Calculated properties

## InAsS4 in P2/m
r²SCAN+rVV10 results
phonon mean free path at 50% cumulative lattice thermal conductivity at room temperature (BTE, r2SCAN): 34.2 nm
4-phonon to total scattering rate ratio for heat-carrying modes (phonon BTE, r2SCAN, 300 K): 5.8 %

## bismuth indium selenide Bi3InSe6 in R3m
r²SCAN+rVV10 results
phonon mean free path at 50% cumulative lattice thermal conductivity at room temperature (BTE, r2SCAN): 15.3 nm
isotopically pure average lattice thermal conductivity at room temperature (r2SCAN, BTE): 1.00 W/(m·K)
4-phonon to total scattering rate ratio for heat-carrying modes (phonon BTE, r2SCAN, 300 K): 10.8 %
phonon thermal conductivity κ_ph in the direction where it is highest, from the Boltzmann equation with r2SCAN at room temperature: 1.29 W/(m·K)

## hexagonal GdInO3
r2SCAN results
phonon mean free path at 50% cumulative lattice thermal conductivity at room temperature (BTE, r2SCAN): 132.7 nm
4-phonon to total scattering rate ratio for heat-carrying modes (phonon BTE, r2SCAN, 300 K): 4.0 %

## scandium rhodium oxide Sc3RhO in Cmcm
r2SCAN results
phonon mean free path at 50% cumulative lattice thermal conductivity at room temperature (BTE, r2SCAN): 9.7 nm
4-phonon to total scattering rate ratio for heat-carrying modes (phonon BTE, r2SCAN, 300 K): 6.6 %
lattice thermal conductivity enhancement on isotopic purification at room temperature (r2SCAN): 0.02 %

## indium tin selenide In2SnSe in I-42d
r²SCAN+rVV10 results
phonon mean free path at 50% cumulative lattice thermal conductivity at room temperature (BTE, r2SCAN): 88.5 nm
4-phonon to total scattering rate ratio for heat-carrying modes (phonon BTE, r2SCAN, 300 K): 20.0 %
κ_L enhancement of the isotopically pure crystal over natural abundance at room temperature in r2SCAN with van der Waals interactions: 0.54 %

## wurtz-stannite Cu2HgSiS4
r2SCAN results
phonon mean free path at 50% cumulative lattice thermal conductivity at room temperature (BTE, r2SCAN): 93.2 nm
isotopically pure average lattice thermal conductivity at room temperature (r2SCAN, BTE): 1.42 W/(m·K)
4-phonon to total scattering rate ratio for heat-carrying modes (phonon BTE, r2SCAN, 300 K): 25.0 %

## Be2PbGeSb4 in I-4
r2SCAN results
phonon mean free path at 50% cumulative lattice thermal conductivity at room temperature (BTE, r2SCAN): 278.5 nm
4-phonon to total scattering rate ratio for heat-carrying modes (phonon BTE, r2SCAN, 300 K): 8.8 %

## manganese palladium sulfide Mn5PdS8 in F-43m
r2SCAN results
phonon mean free path at 50% cumulative lattice thermal conductivity at room temperature (BTE, r2SCAN): 57.5 nm
4-phonon to total scattering rate ratio for heat-carrying modes (phonon BTE, r2SCAN, 300 K): 5.3 %

## CaMn2As2 in P-3m1
r2SCAN results
phonon mean free path at 50% cumulative lattice thermal conductivity at room temperature (BTE, r2SCAN): 27.6 nm
4-phonon to total scattering rate ratio for heat-carrying modes (phonon BTE, r2SCAN, 300 K): 6.6 %

## manganese indium oxide Mn2In2O7 in Fd-3m
r2SCAN results
phonon mean free path at 50% cumulative lattice thermal conductivity at room temperature (BTE, r2SCAN): 15.4 nm
4-phonon to total scattering rate ratio for heat-carrying modes (phonon BTE, r2SCAN, 300 K): 19.0 %

## SrMn2As2 in I4/mmm
r2SCAN results
phonon mean free path at 50% cumulative lattice thermal conductivity at room temperature (BTE, r2SCAN): 11.6 nm
4-phonon to total scattering rate ratio for heat-carrying modes (phonon BTE, r2SCAN, 300 K): 16.0 %

## BiNiO(AsO4) in P-1
r2SCAN results
phonon mean free path at 50% cumulative lattice thermal conductivity at room temperature (BTE, r2SCAN): 52.2 nm
4-phonon to total scattering rate ratio for heat-carrying modes (phonon BTE, r2SCAN, 300 K): 5.4 %